| compound | case | theory | remark | infrared intensity (per cell, field normal to the surface) [km/mol] |
|---|---|---|---|---|
| Si(111) with a full monolayer of CH3 groups in on-top sites | band of the Si-C stretch of CH3 bonded to Si (mixed with the motion of the slab's own bonds; 9 modes per cell), 1.2 nm² cell | r²SCAN+rVV10 | not checked against measurements; this method's intensities are noisy on Si and Ge, and weak ones by twofold or more | 23 |
| α-cristobalite SiO2(101) surface with 4.9 NH2/nm² | band of the C-H stretch of CH3 bonded to N (mixed with the antisymmetric C-H stretch of CH3 bonded to C; the higher in wavenumber of 2 such; 2 modes per cell) at the reacting site after the step N-H* + Hf(NEtMe)4 → N-Hf(NEtMe)3* + HNEtMe, 1.6 nm² cell | rev-vdW-DF2 | not checked against measurements; one of several forms of this termination; the product may have lower forms | 2.3 |